First-principles data

rhombohedral Fe3Ni3Se8 (R-3m, no. 166); r2SCAN meta-GGA; largest atomic moment 3.53 μB; magnetisation 0.01 T; size of the spin polarisation at Fermi level 60 %; lead of parallel spins over the best other order -58 meV per magnetic atom